Simulation summary

Within PBE0, tetragonal AgInSiSe₄ [I4̄] is found to have a volume of 26.2 Å³/atom.